| crystal | case | theory | IP [eV] | lab value |
|---|---|---|---|---|
| Rh2O3(II)-type indium(III) oxide | (010) surface plane, 8.3 Å thick film | DFT-PBEsol | 6.40 | In2O3 (Ia-3): ionisation energy = 8.15 eV |